{"formula": "BrK3O(100) surface", "sg": "P4/mbm", "case": "10.9-Å-thick slab", "xc": "r2SCAN", "surface energy σ [J m-2]": 0.30}
{"formula": "intermetallic MgRuGa2(010) surface", "sg": "P2_1/c", "case": "3.7-Å-thick slab", "xc": "r2SCAN", "surface energy σ [J m-2]": 1.40}
{"formula": "YRh2Zn4", "sg": "P42/mnm", "case": "(100) surface, 14.7 Å film", "xc": "HSE06", "remark": "doubtful: it includes the strain energy of another functional's geometry", "surface energy σ [J m-2]": 1.51}
{"formula": "intermetallic Ca2LaIr(010) surface", "sg": "Pnma", "case": "14.4-Å-thick slab", "xc": "HSE06", "remark": "doubtful: it includes the strain energy of another functional's geometry", "surface energy σ [J m-2]": 0.53}
{"formula": "intermetallic MoPd5(010) surface", "sg": "Cmmm", "case": "11.6-Å-thick slab", "xc": "r2SCAN+SOC", "surface energy σ [J m-2]": 1.52}
{"formula": "intermetallic Hf4MoPd(101) surface", "sg": "P4/mmm", "case": "9.4-Å-thick slab", "xc": "rev-vdW-DF2", "remark": "doubtful: it includes the strain energy of another functional's geometry", "surface energy σ [J m-2]": 2.33}
{"formula": "intermetallic MgTa4Rh5(110) surface", "sg": "P4/mmm", "case": "8.2-Å-thick slab", "xc": "MS-PBEl", "remark": "doubtful: it includes the strain energy of another functional's geometry", "surface energy σ [J m-2]": 2.44}
{"formula": "YbAuSb (ytterbium gold antimonide)", "sg": "P6_3mc", "case": "(10-10)-oriented surface, 8.1-Å-thick slab", "xc": "r2SCAN", "surface energy σ [J m-2]": 0.93}
{"formula": "HfNb2VC4 (hafnium niobium vanadium carbide)", "sg": "I4/mmm", "case": "(100)-oriented surface, 8.9-Å-thick slab", "xc": "r2SCAN+SOC", "remark": "doubtful: it includes the strain energy of another functional's geometry", "surface energy σ [J m-2]": 1.43}
{"formula": "Zn5STe4", "sg": "Imm2", "case": "(100) surface, 6.3 Å film", "xc": "LDA", "remark": "doubtful: it includes the strain energy of another functional's geometry", "surface energy σ [J m-2]": 0.43}
{"formula": "intermetallic RbMgBi(100) surface", "sg": "P4/nmm", "case": "4.9-Å-thick slab", "xc": "PBEsol", "surface energy σ [J m-2]": 0.36}
{"formula": "intermetallic Ta2MoPd(110) surface", "sg": "P4/mmm", "case": "4.6-Å-thick slab", "xc": "r2SCAN", "surface energy σ [J m-2]": 2.27}